Simulation summary

Crystal; Symmetry; System; Theory; Remark; Result
Cu2HgSiSe4; I-4; Ga substituting for Si, 1 in 4; PBE; -; ΔE_sub -0.42 eV
Hf3TeSe2S3; -; two-dimensional (2D) nanosheet; PBE; -; ionization potential 5.50 eV
bcc Au; -; (110) facet, 11.5-Å-thick slab; PBEsol; -; "average nearest-neighbor distance 2.799 Å; slab thickness between the outermost nuclei 9.139 Å; minimum interatomic distance 2.794 Å"
TiRuO4; No. 109; -; MACE-MPA-0 (machine-learned potential); -; lowest zone-centre optic mode frequency (negative when imaginary) 109.5 1/cm
Ag2GeS3; No. 36; (010) facet, 3.5-Å-thick slab; PBEsol; -; EA 3.89 eV
Pb4SSeTe2; No. 12; -; PET-OMAD-S (machine-learned potential); -; "modulus of rigidity (Hill average) 25.30 GPa; Young's modulus (Voigt–Reuss–Hill average) 64.29 GPa; ν_VRH 0.271; aggregate compressional wave velocity VP 3.125 km s⁻¹; shear sound speed (polycrystalline) 1.753 km s⁻¹; θD^el 186.7 K"
HfZrTi2N2; No. 65; -; PBEsol; -; "cell length a 6.951 Å; b-axis length 7.543 Å; lattice parameter c 6.271 Å; volumetric mass density 7.948 g/cm³; average nearest-neighbor distance 2.126 Å; minimum interatomic distance 2.083 Å"
Co2Ni2Cu; No. 166; (10-11) facet, 4.2-Å-thick slab; PBEsol; -; net spin moment 0.99 Bohr magnetons per atom
MgZnSe2; P63mc; (10-10) surface, 3.5 Å film; HSE06; -; EA 2.98 eV
Ba2HgZnO4; No. 123; V_O (q = 0) (5-fold site), +2% biaxial strain in the (001) plane of the ordered structure, 32-atom supercell, referenced to the pure elements; PBE; -; formation enthalpy 1.65 eV
FeRu3; -; (0001)-oriented film, slab thickness of about 8 Å; PBE; doubtful; electron work function 5.05 eV
norsethite BaMgC2O6; No. 166; (11-20) facet, 7.5-Å-thick slab; r2SCAN; -; ionization potential 6.75 eV
B3Al3P5As; No. 25; P_Al (q = 0) (next to 4 P), 24 atoms per supercell; r2SCAN; -; computed gap between the highest occupied and lowest unoccupied levels 0.000 eV
Ta2NbCN2; No. 38; (010) facet, 9.2-Å-thick slab; r2SCAN; -; electron work function 4.59 eV
TaWSe4; P-6m2; P substituting for Se (next to 3 Ta), 1 in 16; TPSS; -; DOS within ~0.4 eV of EF 0.372 states/eV per atom
Nb6CdIn; No. 200; -; LDA; -; average volume per atom 17.5 Å^3/atom
2H-MoS2; -; V_Mo (q = 0), 24 atoms per supercell; rev-vdW-DF2; doubtful: the moment doesn't fit the electron count, so bands are partly filled on this k-mesh; "net spin magnetisation per cell 1.872 μ_B; maximum site-projected spin moment 0.236 μ_B"
In3GaTeSe3; No. 156; Sb_Te, 1 out of 4; PBE+D3(BJ); -; "cell length a 4.001 Å; lattice parameter c 16.91 Å; avg. dopant–NN distance (3 neighbors) 2.840 Å; atomic volume change ΔΩ/Ω0 -1.020 %"
Sc3InAlN5; No. 44; (010) facet, 4.5-Å-thick slab; HSE06; -; EA 2.18 eV
IrSbTe; No. 29; (010) facet, 12.8-Å-thick slab; PBEsol; -; surface energy 0.96 J/m²
HgZnSSe; No. 156; (11-20) facet, 4.0-Å-thick slab; HSE06; -; EA 3.48 eV
RuNiGaAl; P4mm; (110) surface, 4.2 Å film; PBEsol; -; DOS within ~0.2 eV of EF 0.851 states/eV per atom
HfNb2CN2; No. 164; V_Hf (q = 0), 24 atoms per supercell; PBEsol; -; DOS within ~0.4 eV of EF 0.287 states/eV per atom
Si2N2O; -; (010) film, about 8 Å thick, with P for the outermost N; HSE06@PBE; -; computed VBM–CBM gap 2.40 eV